Simulation summary

- TbRbS₂ [R3̄m]: r2SCAN+rVV10 (remark: 4f moments left out) total magnetic moment per atom 0.00 μB/atom
- MnLa₂PbO₆ [R3]: r2SCAN+U total magnetic moment per atom 0.00 μB/atom
- K2PtCl6-type ZrTl₂Cl₆: HSEsol total magnetic moment per atom 0.00 μB/atom
- RbLuCdF6 [P-3]: r²SCAN total magnetic moment per atom 0.00 μB/atom
- InPt₃Eu [R3̄m]: PBE total magnetic moment per atom 0.00 μB/atom
- Cr₂S₃ [R3]: r²SCAN total magnetic moment per atom 0.00 μB/atom
- BiAu₂Cs₅ [C2/m]: PBE total magnetic moment per atom 0.00 μB/atom
- TiOF [P2₁/c]: r2SCAN+U total magnetic moment per atom 0.00 μB/atom
- NiHfP [P6̄m2]: r²SCAN total magnetic moment per atom 0.00 μB/atom
- Pd₃Cs₂F₁₂ [P4̄m2]: r²SCAN total magnetic moment per atom 0.01 μB/atom
- CuFe₂Na₃As₃ [Cmme]: r²SCAN total magnetic moment per atom 0.00 μB/atom
- PbCa₂ [Fm3̄m]: PBE total magnetic moment per atom 0.00 μB/atom
- FeCaAs₂ [P1̄]: r²SCAN total magnetic moment per atom 0.00 μB/atom
- Al₉Mn₈Ce₂ [R3̄m]: r²SCAN total magnetic moment per atom 1.34 μB/atom
- Ni2FeSbO6 [R-3]: r2SCAN+U total magnetic moment per atom 0.00 μB/atom
- NiOsO3(OH) [P21]: r2SCAN+U total magnetic moment per atom 0.00 μB/atom